Formula	Space group	Method	Result
Tl2Cu2PaS4	C2/m	DFT-r2SCAN	DOS at E_F with SOC 0.31 per eV per atom
HfNi5P2	Immm	DFT-r2SCAN	DOS at E_F with SOC 0.70 per eV per atom; E_coh with spin-orbit coupling 5.10 eV/atom
ZnGa2Sn	Cmcm	DFT-r2SCAN	DOS at E_F with SOC 0.31 per eV per atom
BaPdAuIn2	P4/nmm	DFT-r2SCAN	DOS at E_F with SOC 0.44 per eV per atom
Ba8NiAgAu2	P2/m	DFT-r2SCAN	DOS at E_F with SOC 0.80 per eV per atom
La2Ag2Au3	Cmcm	DFT-r2SCAN	DOS at E_F with SOC 0.53 per eV per atom
LaMgSn	P4/nmm	DFT-r2SCAN	DOS at E_F with SOC 0.31 per eV per atom
BaSn2Sb2	R-3m	r2SCAN+rVV10	DOS at E_F with SOC 0.008 per eV per atom